According to r2SCAN meta-GGA, a single Cu interstitial in low-density amorphous SiO2 (net charge +2, mean of per-cell minimum-energy sites) (remark: this method missed its lab check; the glass is a bond-switching model) has a separation of the copper atom from its closest neighbor of 1.93 Å.
At the DFT (PBEsol) level, Cu substituting for Mo at a ⟨100⟩ edge dislocation in molybdenum (Mo) in No. 229 (dislocation with b = ⟨100⟩ lying along ⟨011⟩ in the (011) slip plane, defect–image distance 8.9 Å along the line) shows a bulk value of the shortest Cu bond length of 2.73 Å and a Löwdin partial charge of Cu in bulk material of 0.59 e.
At the r2SCAN meta-GGA level, Cu_i at the As-terminated core of the 30° Shockley partial in gallium arsenide (GaAs) in No. 216 (Burgers vector 1/6⟨112⟩, line along ⟨110⟩, glide plane (111), core structure: glide set, with its core atoms paired along the line, one defect per 16.0 Å of line) shows a distance between Cu and its closest neighboring atom at the core, charge -1 of 2.29 Å, a net atomic charge of Cu at the dislocation core from Löwdin population analysis, charge state -1 of 0.71 e, a distance from the dislocation core center to the most stable site, q = -1 of 1.1 Å and an excess Voronoi volume, in the undecorated dislocation core, of the lowest-energy site for defect charge -1 of 3.0 %.